Simulation summary

crystal & space group & method & formation energy [eV/atom] \\
\hline
monoclinic Hf$_2$PbBaO$_6$ & Cm & r²SCAN & -3.11 \\
orthorhombic Mn$_4$CaSrGe$_4$ & Cmmm & r²SCAN+rVV10 & -0.47 \\